## In2Al2AsSb3 (P-4m2)
r2SCAN results
mean electron effective mass: 0.05 electron masses

## N2Se3O (Cc)
LDA results
remark: doubtful
mean electron effective mass: 2.79 electron masses

## ZnAsS3 (C2/m)
HSE06+D3(BJ) results
mean electron effective mass: 0.50 electron masses

## BaGaAlSe4 (P4/nbm)
PBEsol results
mean electron effective mass: 0.31 electron masses

## CdMg4Se4Te (Imm2)
PBEsol results
mean electron effective mass: 0.16 electron masses

## Sr3Sc2O5Se (P4/mmm)
r2SCAN+D3(BJ)-ATM results
mean electron effective mass: 0.55 electron masses

## CaPb2Cl6 (C2/m)
r2SCAN+rVV10 results
mean electron effective mass: 0.66 electron masses

## Li2BaSrSb2 (P-3m1)
HSEsol+SOC results
mean electron effective mass: 0.36 electron masses

## CdHgMg4S6 (P3m1)
LDA results
mean electron effective mass: 0.20 electron masses

## BaInAlTe4 (P4/nbm)
r2SCAN results
mean electron effective mass: 0.26 electron masses

## CsBaCO3F (P-6m2)
r2SCAN results
mean electron effective mass: 0.54 electron masses

## NaSrCaInBr6 (R3)
LDA results
remark: doubtful: it relaxed to a cell whose proportions differ from the given one's by over 8%
mean electron effective mass: 0.91 electron masses

## Sn2HfSiO8 (Cmmm)
PBEsol results
mean electron effective mass: 0.29 electron masses

## ScSeCl (Pmmn)
r2SCAN+rVV10+SOC results
mean electron effective mass: 1.89 electron masses

## ordered NaBr0.2I0.8 (I4/mmm)
mBEEF results
mean electron effective mass: 0.33 electron masses

## NaLiBe2Sb2 (P-3m1)
TASK results
remark: doubtful
mean electron effective mass: 0.38 electron masses